DFT results

chalcopyrite CdSnSb2, (110) surface plane | r2SCAN+rVV10 | VBM depth below vacuum 4.80 eV